Simulation summary

GdMnO3 (Pnma) by r2SCAN+U+rVV10 → net moment 0.60 μB/atom
Na3Al5P6 (P31m) by r2SCAN+rVV10 → net moment 0.00 μB/atom